Computed values

the reaction SiH3SiH2* → SiH3* + SiH2* on Mo(321) by harmonic transition-state theory on r2SCAN+rVV10//rev-vdW-DF2 (remark: the same calculation in rev-vdW-DF2 missed its lab check on barriers; the barrier may be far too high, as the path may not begin at the reactant's lowest pose) → log10(k_rev/s⁻¹) at 300 °C, per site at unit coverages -6.0
the reaction WBr5* + H* → WBr4* + HBr* on Si-terminated tetragonal WSi2(112) by harmonic transition-state theory on rev-vdW-DF2 (remark: this method missed its lab check on barriers; the surface itself rearranges) → log10(k_rev/s⁻¹) at 300 °C, per site at unit coverages 7.0
the reaction Cu(cod)* → Cu* + cod* on Al-terminated θ-CuAl2(001), cod: 1,5-cyclooctadiene by harmonic transition-state theory on r2SCAN+rVV10//rev-vdW-DF2 (remark: the same calculation in rev-vdW-DF2 missed its lab check on barriers; the surface itself rearranges; the saddle has no imaginary mode on a rigid slab) → log10(k_rev/s⁻¹) at 300 °C, per site at unit coverages 6.9
AlH(CH3)2I + TiI3 → Ti(CH3)I3 + AlH(CH3)I reaction with all species adsorbed on Al-terminated Al3Ti(110) by harmonic transition-state theory on optB88-vdW//rev-vdW-DF2 (remark: the same calculation in rev-vdW-DF2 missed its lab check on barriers) → log10(k_rev/s⁻¹) at 300 °C, per site at unit coverages 6.5
Pt(CH3)(CO)2 dissociation into Pt(CH3)(CO) and CO on the Si-terminated (011) surface of PtSi (lattice axes b < a < c) by harmonic transition-state theory on RPBE//rev-vdW-DF2 (remark: a pose with a barely broken bond is lower) → log10(k_rev/s⁻¹) at 300 °C, per site at unit coverages 8.4
the reaction Ru(C2H5)Cl(CO)3* + H* → RuCl(CO)3* + C2H6* on Ru(0001) by harmonic transition-state theory on optB88-vdW//rev-vdW-DF2 (remark: the same calculation in rev-vdW-DF2 missed its lab check on barriers) → log10(k_rev/s⁻¹) at 300 °C, per site at unit coverages -1.8
*CH2CHCHCH2 → *CH2CHCHCH + *H on C54-TiSi2(111) (Si-terminated) by harmonic transition-state theory on rev-vdW-DF2 (remark: this method missed its lab check on barriers; the surface itself rearranges) → log10(k_rev/s⁻¹) at 300 °C, per site at unit coverages 5.1
the reaction BN* → B* + N* on Si-terminated tetragonal MoSi2(112) by harmonic transition-state theory on rev-vdW-DF2 (remark: this method missed its lab check on barriers; the surface itself rearranges; an adsorbed atom has sunk below the surface) → log10(k_rev/s⁻¹) at 300 °C, per site at unit coverages 0.1